Task: estimate the r2SCAN result for Pd7Al (Fm-3m).
Answer: calculated density 10.91 g/cm³, decomposition energy ΔE_d (compound minus competing phases) 34 meV atom⁻¹, cohesive energy of the solid 4.35 eV per atom and density of states at the Fermi energy 1.30 per eV per atom

Q: What does r2SCAN give for orthorhombic FNi₂O₁₁Re₃Ru (Pmma)?
A: The calculated density is 8.36 g/cm³, the decomposition energy ΔE_d (compound minus competing phases) is 55 meV atom⁻¹, the cohesive energy of the solid is 5.47 eV per atom and the density of states at the Fermi energy is 0.22 per eV per atom.